[ωB97M-V/SMD//B3LYP-D4 with no outer waters and a literature proton hydration energy] deprotonation of [WOF3(OH)(H2O)] to [WO2F3(H2O)]⁻ and H⁺ in aqueous solution (remark: this method missed its lab check; the method's mean absolute error on like measurements is 4.1 log units): pKa at 25 °C = -5.1, standard Gibbs energy of reaction at 25 °C = -29.0 kJ/mol
[LAK on r²SCAN geometries] amorphous In-Ga-Zn oxide (In:Ga:Zn = 3:1:2), O atom (bonded to 3 In and 1 Ga; 2.82 Å from the defect) at an O vacancy holding two H (charge +2; as one H on metal and a hydroxyl; the missing O was bonded to 2 In, 1 Ga and 1 Zn; nearest metals In at 2.0 Å, In at 2.2 Å, Ga at 2.2 Å, Zn at 2.9 Å and Ga at 3.4 Å) (remark: such values missed their lab check; a learned potential made the glass): quadrupole coupling C_Q of ¹⁷O = -2.58 MHz
[LAK on r²SCAN geometries] amorphous phase of InGaZnO4 (3 K/ps quench), O atom (bonded to 2 In and 2 Zn; 3.93 Å from the defect) at interstitial H (charge -1; as a hydroxyl; nearest metals Ga at 2.4 Å, In at 2.5 Å, In at 2.8 Å, In at 3.2 Å and Zn at 3.3 Å) (remark: such values missed their lab check; a learned potential made the glass; it may ionize in a larger cell; metals trap two of the electrons, and in HSE06 such forms are almost never as stable as charge +1; includes a lasting rearrangement of the glass): quadrupole coupling C_Q of ¹⁷O = 1.89 MHz
[optB88-vdW//r²SCAN+rVV10] clean Cu(111), bis(ethylcyclopentadienyl)ruthenium adsorbed on a full inhibitor layer of aniline (bound by aniline → C6H6N* + ½ H2; 5.4 per nm²), A = 1.48 nm² per cell (remark: not checked against measurements): molecular adsorption energy (negative if bound) = -0.63 eV
[PBEsol (partly with r²SCAN force constants) + T-matrix and Boltzmann transport] wurtzite BeO, P-on-Be substitution (P_Be), charge state +3, free-carrier scattering neglected, defect concentration 1 × 10²⁰ cm⁻³ (remark: the same calculation in r2SCAN missed its lab check on dopants that give free carriers; from a small supercell, whose images affect the defect strongly; the force constants are rough): mean phonon-defect scattering rate from the mass change alone (3 THz) = 0.38 ns⁻¹, mean phonon-defect scattering rate from the mass change alone (4 THz) = 1.4 ns⁻¹, mean phonon-defect scattering rate from the mass change alone (6 THz) = 14 ns⁻¹, mean phonon-defect scattering rate from the mass change alone (8 THz) = 94 ns⁻¹, mean phonon-defect scattering rate from the mass change alone (12 THz) = 52 ns⁻¹, mean phonon-defect scattering rate from the mass change alone (16 THz) = 79 ns⁻¹
[r²SCAN with semicore states] a-In–Ga–Zn–O with cation ratio In:Ga:Zn = 5:1:3, In atom (bonded to 5 O at 2.03 to 2.28 Å), non-defective cell, melt-quench realization 3 (remark: such values missed their lab check, which had only other elements; a learned potential made the glass): quadrupole coupling C_Q of ¹¹⁵In = 202 MHz
[optB88-vdW//rev-vdW-DF2] CH3C(CH)OH adsorbed on the Al/Rh-terminated RhAl(110) surface (remark: the same calculation in rev-vdW-DF2 missed its lab check): formation energy (against CH4(g), H2O(g) and H2(g)) = 2.72 eV
[ωB97M-V//ωB97X-D3(BJ)] CoF(CO)3⁻(g) → Co(CO)3⁻(g) + F(g) (remark: not checked against measurements; far from the other functionals; the double hybrid and the other functionals disagree): dissociation energy at 0 K = 4.44 eV
[DFT-r2SCAN] an extra Rh atom in amorphous W4N, relaxed from the largest voids, mean over sites (remark: a learned potential made the glass): Bader charge of Rh (at the easiest hop's saddle) = -0.66 e, Bader volume of Rh (at the easiest hop's saddle) = 16.2 Å³, magnetic moment of Rh (at the easiest hop's saddle) = 0.0 μB, distance from Rh to its nearest atom (at the easiest hop's saddle) = 2.29 Å
[PBEsol on HSE06 geometries] Al2O3 on Al0.25Ga0.75N(0001), model's 45 Ga atoms bonded to four N in the Al0.25Ga0.75N in a stack (remark: atoms' shifts narrowly missed their lab check; one small model of the interface; the glass has partly ordered): mean initial-state Ga 2p binding-energy shift (relative to the mean line inside the Al0.25Ga0.75N) = 0.00 eV, lowest initial-state Ga 2p binding-energy shift (relative to the mean line inside the Al0.25Ga0.75N) = -0.19 eV, highest initial-state Ga 2p binding-energy shift (relative to the mean line inside the Al0.25Ga0.75N) = 0.19 eV
[HSE06 + Boltzmann transport with a constant mean free path] rhombohedral Sr5Al9 [R-3m, no. 166], structure optimized with r2SCAN (remark: not checked against measurements): transverse orbital magnetoresistance Δρ/ρ (averaged over three axes, with field times mean free path at 100 T nm) = 3.9 %, transverse orbital magnetoresistance Δρ/ρ (averaged over three axes, with field times mean free path at 1000 T nm) = 110 %, longitudinal orbital magnetoresistance Δρ/ρ (averaged over three axes, with field times mean free path at 100 T nm) = 2.2 %, longitudinal orbital magnetoresistance Δρ/ρ (averaged over three axes, with field times mean free path at 1000 T nm) = 32 %
[RPBE//rev-vdW-DF2] reaction Mo(PhMe)2* + O* → Mo(cyclo[C(CH2)CHCHCHCHCH])(PhMe)* + OH* on Mo(110): activation barrier from the separately adsorbed reactants = 1.37 eV
[transition-state theory on optB88-vdW//r²SCAN+rVV10] non-crystalline Si3N4 with 4.3 surface NH2 and 4.3 surface NH per square nanometer, reaction N-H* + RuCp2 → N-Ru(C5H5)* + CpH (RuCp2 = bis(cyclopentadienyl)ruthenium) at a full inhibitor layer of acetylacetone (enol) (bound by Hacac + NH2* → C5H7O2* + NH3; 3.4 per nm²), less one molecule per cell,, lateral cell area 1.16 nm², under 10 Pa of gas (remark: not checked against measurements; its edge-sharing tetrahedra may be unusually reactive; one patch of a glass that a learned potential made; the slab has a lower form; with estimated vibrations): log10 of the net rate per site in s⁻¹, ignoring competing reactions (150 °C) = -30.4, log10 of the net rate per site in s⁻¹, ignoring competing reactions (250 °C) = -24.7, log10 of the net rate per site in s⁻¹, ignoring competing reactions (350 °C) = -20.8
[RPBE//r²SCAN+rVV10] mono-H-terminated Si(111), one H per top-layer Si, etch step (*Si)GeCl3 + Cl(g) → *Si• + GeCl4(g) (Cl• breaking the last Ge-Si back bond, from the Ge side), surface area of 1.15 nm² per cell (remark: not checked against measurements; without the halogen atom's spin-orbit coupling): adsorption energy before reaction (negative if bound) = -0.15 eV, reaction energy (from the separated reactants to the separated products) = -1.45 eV
[ωB97M-V//ωB97X-D3(BJ)] gaseous Ru(chd)(CO)2, name: dicarbonyl(1,3-cyclohexadiene)ruthenium (remark: not checked against measurements): vertical ionization energy = 7.84 eV, adiabatic ionization energy = 6.70 eV, vertical electron affinity = 0.84 eV, adiabatic electron affinity = 1.12 eV, anion vertical detachment energy = 1.40 eV
[r²SCAN+rVV10] La-doped monoclinic Hf0.75Zr0.25O2 (P21/c) with La on 6.25% of cation sites and charge-compensating vacancies on 1.56% of O sites, fully relaxed Hf23Zr7La2O63 supercell, one special quasi-random structure (remark: not checked against measurements): shortest edge of the pseudocubic cell = 5.118 Å, middle edge of the pseudocubic cell = 5.238 Å, longest edge of the pseudocubic cell = 5.274 Å